Simulation summary

aminated m-HfO2(001) with 3.8 bridging NH2/nm² and 3.8 bridging OH/nm², N atom (in C8H25HfN4; bonded to 2 C and Hf; one of 3 alike) of reacted Hf(NMe2)4 (turned into C8H25HfN4 (with H from the slab, on N and O)), adsorbate coverage of 0.95 per nm² / HSE06 ΔSCF on r2SCAN+rVV10 geometries (remark: its lab check passed, but had no case like this; the surface is metastable, as it has a lower form; other products may be lower) / core-level N 1s binding energy (from the vacuum level of the adsorbate-free surface, calibrated to one measured line): 402.10 eV
distorted, bare (100) slab of cubic TaN, N atom (bonded to C and W) of intact adsorbed W(NtBu)2(NMe2)2, adsorbate coverage of 0.65 per nm² / r2SCAN ΔSCF on r2SCAN+rVV10 geometries (remark: its lab check passed, but had no case like this; the thin slab distorts; the surface is metastable, as it has a lower form; the slab is probably too thin, so it may be 0.4 eV off; at best metastable, as a reacted form is lower; a bond of the surface opens) / core-level N 1s binding energy (from the Fermi level, calibrated to one measured line): 396.88 eV / core-level N 1s binding-energy shift (relative to the substrate's own line): -1.54 eV / initial-state part of the N 1s shift (relative to the substrate's own line): -1.71 eV / final-state (screening) part of the N 1s shift (relative to the substrate's own line): 0.17 eV